Simulation summary

compound & symmetry & case & theory & result \\
\hline
Zr4In2N & No. 141 & - & r²SCAN & calculated band gap 0.0 eV \\
Ag2CdSiTe3S & No. 8 & - & AMSET without the carriers' screening of phonons (r²SCAN's bands fitted to HSE06's, with spin-orbit coupling) & mobility of holes at 300 K by AMSET 59 cm²/(V s); peak power factor with holes at 300 K by AMSET 7.4 μW/(cm K²); Seebeck coefficient with 10¹⁹ holes per cm³ at 300 K by AMSET 279 μV/K; peak figure of merit with holes at 300 K for an assumed lattice 0.19; mobility of holes at 300 K by AMSET along the second-best axis 35 cm²/(V s); rate at which polar phonons scatter holes in the pure crystal at 300 K 52.9 per ps \\
Ba3Cu26O16 & No. 21 & temperature: 300 & Boltzmann equation in r²SCAN+U & mean width of the phonons, as a share of their frequency, at 300 K by the Boltzmann equation in r2SCAN+U 3.31 %; share of the lattice thermal conductivity that is tunnelling between modes at 300 K by the Boltzmann equation in r2SCAN+U 43.72 % \\
RaNiO3 & No. 194 & temperature: 300 & HSE06 & lattice thermal conductivity along c at 300 K by the Boltzmann equation in HSE06 58.85 W/(m K) \\
silver aluminium telluride & No. 115 & temperature: 300 & r²SCAN+rVV10 & lattice thermal conductivity along c at 300 K by the Boltzmann equation in r2SCAN 1.62 W/(m K) \\
BaMgHgSb2 & No. 156 & - & HSE06+D3 & net magnetic moment 0.0 μB/atom \\
TaCuSi (112) surface & No. 139 & - & r²SCAN & work function 4.8 eV \\
Li2Ir & No. 191 & spin-orbit: if heavy & the Boltzmann equation for a metal (on r²SCAN's electron-phonon coupling, with PBEsol's spin-orbit correction) & phonon-limited resistivity at 300 K in r2SCAN, with any correction for spin-orbit coupling 4.33 μΩ cm; phonon-limited resistivity at 300 K along the best direction in r2SCAN, with any correction for spin-orbit coupling 1.57 μΩ cm; ratio of the highest to the lowest resistivity by direction in r2SCAN, with any correction for spin-orbit coupling 22.52; mean free path of electrons at 300 K in r2SCAN, with any correction for spin-orbit coupling 23.3 nm; Drude lifetime of the electrons at 300 K in r2SCAN, with any correction for spin-orbit coupling 26.2 fs; resistivity at 300 K of a square wire 8 nm wide in r2SCAN, with any correction for spin-orbit coupling 2.7 μΩ cm \\